First-principles data

HfO2 (space group Pca21), interstitial P; DD-RSH-CAM (remark: a lower state may be missing; an unsure finite-size correction; this method missed its lab check); E(5+/3+) - E_VBM 3.35 eV; E_CBM - E(5+/3+) 3.75 eV